First-principles data

DFT (r2SCAN) gives AgBr (F-43m) an e<sub>33</sub>,max of 0.37 C/m2, a highest longitudinal piezoelectric g constant of 556.8 mV m/N, a d<sub>h</sub> of 0.0 pC/N, a highest piezoelectric coupling k² for thickness-longitudinal vibration of 6.0 %, a maximum thickness-shear electromechanical coupling coefficient k² of 30.7 % and a maximum effective transverse piezoelectric coefficient e<sub>31</sub>,f of 0.48 C/m2. r²SCAN+rVV10 gives Al2HfTe5 (P-6m2) a total magnetic moment per atom of 0.00 μB/atom. DFT (r2SCAN) predicts that Ba<sub>2</sub>FeN<sub>3</sub>Sr (No. 6) has a total magnetic moment per atom of 0.00 μB/atom. DFT (r2SCAN) gives the (11-2) face of AlCa<sub>3</sub>O<sub>12</sub>Ti<sub>3</sub>Y (No. 1) a specific surface energy of 1.43 J/m^2. r²SCAN+U gives B<sub>2</sub>O<sub>5</sub>V<sub>2</sub> (No. 33) a maximum local magnetic moment of 2.14 μB, a magnetization of 0.00 T and an energy of the lowest non-ferromagnetic order relative to the ferromagnetic state of -237 meV per magnetic atom. r²SCAN+rVV10 predicts that AlMoNbO<sub>7</sub> (No. 12) (NM calculation) has a heat of formation of -2.61 eV per atom. DFT (r2SCAN) predicts that Mn<sub>2</sub>Ni (No. 71) has a volume per atom of 13.1 Å3/atom. r²SCAN+rVV10 predicts that Mn2Rh2S5 (P-4m2) has a volume per atom of 18.0 Å3/atom.